{"formula": "interstitial H in amorphous In-Hf-Zn oxide (In:Hf:Zn = 3:1:2)", "case": "145-atom sample no. 3, Fermi level at the conduction band minimum, against ½H2", "xc": "DFT-r2SCAN", "remark": "a learned potential made the glass; not checked against measurements", "minimum formation energy among the sites for charge +1 [eV]": -1.05, "most-stable-site formation energy (charge -1, only hydridic H counted at -1) [eV]": 0.60}